crystal & system & method & remark & energy of the +2/+1 charge transition level above the valence-band maximum of silicon [eV] \\
\hline
Si vacancy with 2 added H atoms near the Si₂N₂O/Si(001) interface & 3.5 Å into the Si from interface 1 & HSE06 & one site in one model; an unsure charge correction; a broken-symmetry spin state; this method missed its lab check & 0.12 \\